| compound | system | theory | isotropic part of the nitrogen-14 hyperfine tensor [MHz] | ¹⁴N anisotropic hyperfine constant b (A∥ = a + 2b) [MHz] | e²Qq/h (¹⁴N) [MHz] | Voronoi atomic spin population ρ [electrons] |
|---|---|---|---|---|---|---|
| beta-Si3N4 | germanium-vacancy pair (Ge_{Si}–V_{N}), charge -2, spin 1/2, on the N site with 3 Si at a mean 1.74 Å, about Cs symmetry, nucleus: N with 2 Si at 1.69 to 1.72 Å and 1 Ge at 2.01 Å, 2.01 Å from the atom with the most spin | DD-PBE0 on HSE06 geometries | -4.08 | -0.27 | -2.97 | -0.006 |